Computed values

crystal	space group	theory	remark	result
Ti₃VC₄	No. 65	r2SCAN meta-GGA	-	resistivity rise at 300 K 0.47 % per K; resistivity at 77 K 1.8 μΩ cm; resistivity of 8nm wire along best of three axes at 300 K 28 μΩ cm; current weighted mean free path at 300 K 5.5 nm; Drude lifetime at 300 K 9.2 fs; electronic thermal conductivity by Wiedemann Franz at 300 K 30 W/(m K)
In2CrSbO8	Cmmm	r2SCAN+U	without LO-TO splitting	highest zone-center phonon frequency 775 cm⁻¹